We ran BEEF-vdW on Mg3Ru2In2 in R-3m and found that its volume is 18.7 Å³ per atom. When BiS₂ in C2/m (+1.6% strain along [001], no Poisson relaxation) is calculated with r2SCAN+D3(BJ), the energy relative to the unstrained cell is 0.908 meV/atom and the uniaxial stress, positive in tension is 0.828 GPa. When ZnHfO₃ in Amm2 is calculated with HSE06 hybrid DFT, the energy of formation is -2.52 eV per atom. We ran PET-OMat-S (machine-learned potential) on Co₄CdIn₃ in P4/mmm (remark: without LO-TO splitting) and found that its top optical phonon is 201 cm⁻¹. We ran DFT (PBEsol) on PdGa6 in P4/mmm and found that its energy of formation is -0.14 eV per atom. When RbYIn2I6 in R3 is calculated with r2SCAN meta-GGA, the volume is 48.3 Å³ per atom. We ran DSH on C₈H₆N₂S₆ in P2₁/c (under 1.5 GPa pressure) and found that its calculated smallest direct gap is 1.549 eV. When CrFe₅Al₄ in P4/mmm is calculated with r2SCAN meta-GGA (remark: doubtful: the cell isn't fully relaxed), the energy of formation is -0.04 eV per atom.